DFT results

Calculations on W3MoS8 (P-6m2) with r²SCAN yield an ε_∞ (r2SCAN) of 10.83.

With r²SCAN, we obtain for SnS2 (Fd-3m) an ε_∞ (r2SCAN) of 6.45. In experiments on SnS2 (P-3m1), the electronic permittivity is 7.6 (in the basal plane, infrared reflectivity).

With r²SCAN, we obtain for LiSrCdInSe4 (I-4) an ε_∞ (r2SCAN) of 5.72.

Calculations on CaTh4(AsO4)6 (P1) with r²SCAN yield an ε_∞ (r2SCAN) of 3.26.

With r²SCAN, we obtain for CaLu2ZrSeS5 (Cm) an ε_∞ (r2SCAN) of 5.87.

Calculations on La3GaOS5 (Pnma) with r²SCAN yield an ε_∞ (r2SCAN) of 6.42.

With r²SCAN, we obtain for InAl2Sb3 (P6_3mc) an ε_∞ (r2SCAN) of 11.11.

Calculations on LiCa4B3N6 (Im-3m) with r²SCAN yield an ε_∞ (r2SCAN) of 4.09.

Calculations on LiPtRhO4 (P2/m) with r²SCAN yield an ε_∞ (r2SCAN) of 6.40.

With r²SCAN, we obtain for TiWO5 (C2/m) an ε_∞ (r2SCAN) of 5.31.

Calculations on Ca2SiSe4 (Pnma) with r²SCAN yield an ε_∞ (r2SCAN) of 4.67.

With r²SCAN, we obtain for Na3SrTaO5 (P-1) an ε_∞ (r2SCAN) of 3.25.

With r²SCAN, we obtain for Li2Ca6Mg3ZrS12 (C2) an ε_∞ (r2SCAN) of 4.77.

Calculations on LiCaP (Pnma) with r²SCAN yield an ε_∞ (r2SCAN) of 7.28.

With r²SCAN, we obtain for Ca2MgMoO6 (P2_1/c) an ε_∞ (r2SCAN) of 4.50.

With r²SCAN, we obtain for Al7Te10 (R32) an ε_∞ (r2SCAN) of 6.98.

Calculations on Cd6Te5S (P31m) with r²SCAN yield an ε_∞ (r2SCAN) of 7.06.

With r²SCAN, we obtain for chalcopyrite CaGeN2 an ε_∞ (r2SCAN) of 5.21.

With r²SCAN, we obtain for YCdPSe (P3m1) an ε_∞ (r2SCAN) of 8.62.

With r²SCAN, we obtain for Sr2Pb2TeSe3 (I4/mmm) an ε_∞ (r2SCAN) of 11.33.

Calculations on Zr4O11H6 (C2) with r²SCAN yield an ε_∞ (r2SCAN) of 3.77.

With r²SCAN, we obtain for NaCuTe (P63/mmc) an ε_∞ (r2SCAN) of 7.60.

With r²SCAN, we obtain for GeSi3C4 (I-42m) an ε_∞ (r2SCAN) of 6.81.

With r²SCAN, we obtain for MgO (R-3m) an ε_∞ (r2SCAN) of 3.00. In experiments on MgO (Fm-3m), the electronic permittivity is 3.01 (single crystal, two-oscillator Lorentz fit, IR reflectance dispersion analysis).

Calculations on SbSe2 (C2/m) with r²SCAN yield an ε_∞ (r2SCAN) of 10.99.

With r²SCAN, we obtain for Be2Sn3Se3S3Cl4 (P-1) an ε_∞ (r2SCAN) of 4.19.

With r²SCAN, we obtain for PbO (Pnma) an ε_∞ (r2SCAN) of 5.97.

With r²SCAN, we obtain for NaTiS4 (C2/c) an ε_∞ (r2SCAN) of 6.67.

With r²SCAN, we obtain for Mg2SnO4 (P4122) an ε_∞ (r2SCAN) of 3.25.

With r²SCAN, we obtain for BaBiCl5 (C2/c) an ε_∞ (r2SCAN) of 3.24.

Calculations on Sm2Zr2O5SeS (I4mm) with r²SCAN yield an ε_∞ (r2SCAN) of 5.19.

Calculations on Ga16BiAs15 (P-4m2) with r²SCAN yield an ε_∞ (r2SCAN) of 12.32.